First-principles data

[HSEsol] rhombohedral Ni3C, +2% biaxial strain parallel to (10-10): volume per atom = 9 Å3/atom
[DFT-PBEsol] orthorhombic BiRb4AsSb4 (space group Fmm2) (remark: doubtful: it relaxed to a cell whose proportions differ from the given one's by over 8%): volume per atom = 39 Å3/atom